Simulation summary

With GGA-PBE, we obtain for Sn<sub>2</sub>Zr<sub>2</sub>SrBa<sub>3</sub>O<sub>12</sub> [I4mm] a theoretical band gap of 2.5 eV.